Simulation summary

RhCu₄Zn in C2/m by DFT-r2SCAN => volume 12.2 Å³/atom